First-principles data

At the DFT (r2SCAN) level, Ti on In's site next to interstitial O in bixbyite In2O3 (Ia-3) (charge -1, C1 symmetry, local vibrational mode: the 3rd highest of 4) (remark: its lab check passed, but had no case like this) shows an isotopic shift in harmonic frequency when the defect's ¹⁶O is replaced by ¹⁸O of -4.1 cm-1.

At the RPBE//r2SCAN+rVV10 level, the etch step (*Ge)GeF3 + H(g) → *Ge• + GeHF3(g) (H• breaking the last Ge-Ge back bond; once the site has reacted with 2 F2) on Ge(110) with one F on each top Ge atom (1.36 nm² cell) (remark: not checked against measurements) shows an E_ads before reaction (negative = bound) of 0.04 eV.

According to DFT (r2SCAN), a missing C atom paired with substitutional Al on the Si site in 4H-SiC (on the hexagonal site of C and the quasi-cubic site of Si, net spin 0 μB at charge +1 and 1 μB at charge 0, in a metastable form at charge +1) (remark: such barriers missed their lab check, and real ones can be far lower) has a Marcus barrier for electron capture in charge state +1 of 0.26 eV, a classical hole capture barrier at charge 0 from the configuration coordinate diagram of 0.70 eV and a Marcus hole-capture barrier, q = 0 of 0.70 eV.

At the DFT (r2SCAN) level, Zn_Si near the a-SiO2/a-InGaZnO4 interface (1.1 Å into the amorphous SiO2 from interface 1, at a site bonded to 4 O) (remark: one site in one model; includes a wider rearrangement of the stack; involves a charge at which the stack's own anions bond to each other; not converged with the cell's size; the same calculation in HSE06 missed its lab check) shows a thermodynamic transition level ε(0/-2) relative to the valence band maximum of amorphous InGaZnO4 of 0.30 eV.

At the hybrid DFT (HSE06) level, an O vacancy with 2 N in place of 2 O beside it near the interface of orthorhombic Hf0.5Zr0.5O2(100) on amorphous SiO2 (0.7 Å into the orthorhombic Hf0.5Zr0.5O2 from interface 1) (remark: one site in one model; involves a charge at which two N have bonded as N2 or its anion) shows a net spin moment, q = +5 of 1 Bohr magnetons and a largest local magnetic moment by Hirshfeld analysis, on N, charge state +5 of 0.39 Bohr magnetons.

At the rev-vdW-DF2 level, an ordered monolayer of the alkyne C10H18 (R-C≡CH → RCC* + ½ H2, R = octyl) on bare Al(111) (remark: this kind of calculation missed its lab check) shows an optimal packing density among 3.63, 4.15 and 4.84 (lowest energy per molecule) of 3.63 molecules/nm².

At the DFT (r2SCAN) level, Pd at the Σ11 (332)[1-10] symmetric tilt grain boundary of fcc Cu (most stable site, one solute atom per 1.20 nm²) shows a minimum Pd-Cu distance from the solute of 2.55 Å, a Bader charge of solute Pd of -0.37 e and a Voronoi cell volume of the Pd solute of 13.5 Å^3.

According to PBEsol ΔSCF on r2SCAN+rVV10 geometries, an F atom (bonded to Si of the surface) of reacted WF6 (split into F5W (on Ge and Si) and F (on Si)) on p(2×2) asymmetric-dimer phase of clean Si0.5Ge0.5(100) (coverage 0.82 per nm²) (remark: not checked against measurements; one random arrangement of the alloy; other products may be lower; less sure, as electrons probably drifted into a level that the hole pulls down) has a F 1s core-level shift (CLS) from the line of F bound to W in gas-phase WF6 of -3.15 eV.

According to ωB97M-V/SMD//B3LYP-D4, the second transition state in the aqueous cleavage of the Si-Si bond of SiF3-Si(GeH3)3 (a cluster model of SiGe) by water (3 further explicit waters, in pure water, associative path; at this point: Si-Si breaks) has a Si–Si(leaving group) Wiberg bond index of 0.20, an intrinsic atomic orbital (IAO) charge on the Si center of 2.03 e and an IAO charge on the leaving Si of -0.38 e.

At the RPBE//r2SCAN+rVV10 level, the ligand transfer F* + BCl3 → Cl* + BFCl2, which hands Cl to a top Ga atom (originally bonded to 5 F; already with 2 Cl in place of as many F) on 5-coordinated surface site of GaF3 (01-12) (2.01 nm² cell) (remark: not checked against measurements; other bonds change too) shows an E_rxn, isolated reactants to isolated products of 0.18 eV, an energy of the adsorbed products relative to the separated reactants, before desorption of 0.38 eV and a product desorption energy of -0.20 eV.

According to harmonic transition-state theory on optB88-vdW//rev-vdW-DF2, the transfer of a 1,3-cyclohexadiene ligand from adsorbed IrO(chd) to the Ir(100) surface to leave adsorbed IrO (chd: 1,3-cyclohexadiene) (remark: the same calculation in rev-vdW-DF2 missed its lab check on barriers; the barrier may be far too high, as the path may not begin at the reactant's lowest pose; DFT didn't follow the whole path; the saddle is mainly another motion than the bond's breaking) has a log10 of the forward rate constant in s⁻¹ at 200 °C of -2.3, a log10 of the forward rate constant in s⁻¹ at 300 °C of 0.3, a log10 of the forward rate constant in s⁻¹ at 400 °C of 2.1 and a log10 of the reverse rate coefficient in s⁻¹ per surface site at 300 °C, for unit coverages of the reacting species of -10.1.

At the hybrid DFT (HSE06) level, In on Hf's site next to Zr on Hf's site in monoclinic HfO2 (P21/c) (charge +1, spin 1, about C1 symmetry) shows a total hafnium spin population of -0.05 electrons, a total indium spin population of 0.00 electrons, a total oxygen spin population of 2.07 electrons and a total zirconium spin population of -0.02 electrons.

According to HISS + one-dimensional multiphonon theory with HSE06 coupling, substitutional F on the O site in HfZrO4 (Pc, monoclinic) (on the O site with 1 Hf + 2 Zr neighbours at a mean 2.11 Å, net spin 1 μB at charge 0 and 0 μB at charge -1) (remark: such values missed their lab check badly, and real capture can be far faster) has a σn(T = 300 K) for direct multiphonon capture of an electron at a defect of charge 0 of 1.1e-18 cm².

According to harmonic transition-state theory on optB88-vdW//rev-vdW-DF2, the reaction NH3* + Br* → NH2* + HBr* on Sc/Si-terminated ScSi(010) (axes c < a < b) (remark: the same calculation in rev-vdW-DF2 missed its lab check on barriers) has a log10 of the reverse rate coefficient in s⁻¹ per surface site at 300 °C, for unit coverages of the reacting species of 7.4.

According to PBE0-D3(BJ)/SMD//B3LYP-D4, the aqueous cleavage of the Al-O bond of AlF2(H2O)-OAl(OH)2(H2O) (a cluster model of Al2O3) by HF with H3O⁺ (3 further explicit waters, etchant at 1 mol/L, its parts already together, a path on which the metal first binds the new group) (remark: this method missed its lab check; the change with temperature is unreliable; the metal has fewer neighbors than in many solids, so may react far more easily than its film; the metal may hold too few waters; ωB97M-V's barriers on metals are below measured ones; forms with a further bridge, which can be much lower, were left out) has a log10 of the pseudo-first-order Eyring rate constant per bond in s⁻¹ at 80 °C and 1 mol/L preassociated etchant of 8.2.

According to r2SCAN+rVV10, the band of the antisymmetric N-H stretch of NH2 bonded to Hf (one mode per cell) at the reacting site before the step N-Hf(NH2)(NMe2)2* + NH3 → N-Hf(NH2)2(NMe2)* + HNMe2 (earlier: Hf(NMe2)4 binds at N-H and loses NMe2 as HNMe2, then NH3 replaces the grafted group's NMe2 with NH2, releasing HNMe2) on β-Si3N4(0001) with 6.0 NH2 and 6.0 NH per nm² (1.5 nm² cell) has an average bond length for the stretching mode of 1.014 Å and an interatomic force constant along the bond axis, from the Cartesian Hessian of 41.1 eV/Å².

At the r2SCAN+rVV10 level, the etch step (*O)SiF3 + CF2(g) → SiF3-CF2-*O (CF2 inserting into the Si-O back bond; once the site has reacted with 2 HF) on SiO2 (amorphous, F coverage 4.1 nm⁻²) (at a site with one Si that starts bonded to F at 1.56, F at 1.57, F at 1.57 and O at 1.60 Å, whose 1.60 Å bond breaks, 1.45 nm² cell) (remark: one edge is a state of the slab's back; one patch of a glass that a learned potential made; one site of one small amorphous model; the surface is metastable, as it has a lower form) shows an energy of the highest occupied state of the initial slab, referenced to vacuum of -8.70 eV and a position of the slab's lowest empty level prior to reaction, with the vacuum level set to zero of -2.14 eV.

At the rev-vdW-DF2 level, the reaction AlCl3* + CuI* → AlCl3I* + Cu* on Al/Cu-terminated η2-CuAl(001) (axes b < c < a) (remark: this method missed its lab check; the barrier may be too low, as DFT didn't follow the whole path) shows a reaction barrier referenced to the separately adsorbed reactants of 1.55 eV.

According to RPBE//rev-vdW-DF2, Mo((CH3)3CN)2(N(CH3)2)2* → Mo((CH3)3CN)2(CH3NCH2)(N(CH3)2)* + H* on Mo(110) with 4.6 CO/nm² preadsorbed (1.75 nm² cell) (remark: any barrier to entering the layer is left out) has a transition-state energy relative to the gas-phase reactant of 0.33 eV.

According to r2SCAN-D4/SMD//B3LYP-D4 with no outer waters, the aqueous conversion of [RuO2(C3H3O4)(OH)(H2O)] (trigonal bipyramidal, triplet, ligand bound by 1 carboxyl O, protonated at carboxyl O) to [RuO2(C3H3O4)(OH)(H2O)] (trigonal bipyramidal, singlet, ligand bound by 1 carboxyl O, protonated at carboxyl O) (ligand, in any protonation state: malonate) (remark: not checked against measurements) has a ΔG° at 25 °C of 5.5 kJ/mol.

At the DD-PBE0 level, a N2_i molecule in a-In-Ga-Zn-O at an In:Ga:Zn atomic ratio of 5:1:3 (remark: a learned potential made the glass; not checked against measurements; a lower hop is often missed; one hop doesn't show how mobile it is) shows a σ(min. single-hop Ea) over void-adjacent sites (N2 migration, q = 0) of 0.82 eV.

At the r2SCAN+rVV10 + transition-state theory with a kT/h prefactor level, a Ge DB (Ge_2Si back-bonded) near SiO2/relaxed Si0.25Ge0.75(001) (0.5 Å into the Si0.25Ge0.75 from interface 2, total charge 0, reaction: Ge• + HCl → Ge-Cl + H) (remark: one path at one site in one model; a route with other bond changes is lower; not checked against measurements) shows a common logarithm of the forward rate coefficient in s⁻¹, with zero-point correction, at 125 °C of -0.1 and a common logarithm of the forward rate coefficient in s⁻¹, with zero-point correction, at 400 °C of 5.5.

At the LAK on r2SCAN geometries level, an In atom (bonded to 5 O; 2.89 Å from the defect) (the higher in coupling of 2 such) at interstitial H (charge -1; as H on metal; nearest metals In at 1.8 Å, Ga at 2.3 Å, In at 2.9 Å, In at 2.9 Å and In at 3.7 Å) in a-InGaZnO (In:Ga:Zn = 10:1:1) (remark: such values missed their lab check, which had only other elements; a learned potential made the glass; usually not the lowest form at this charge; the sign means little, as η is near 1) shows a ¹¹⁵In C_Q of -208 MHz.

At the DFT (r2SCAN) level, heavily chlorine-doped ZnSe (F-43m, 1.4×10²¹ dopant atoms/cm³ on 6.25% of the selenium sites) (periodic array of neutral dopants, at the undoped r2SCAN lattice, no spin-orbit coupling) (remark: the same calculation in HSE06 missed its lab check; the sampled k-points may miss some valleys) shows an absorption-edge blueshift for the pristine host with as many added electrons and a uniform compensating background of 1.451 eV, a conductivity effective mass of the undoped host with an equal electron concentration in jellium of 0.407 mₑ and an intraband plasma frequency of the pure host at equal electron doping with a homogeneous neutralizing background of 2.16 eV.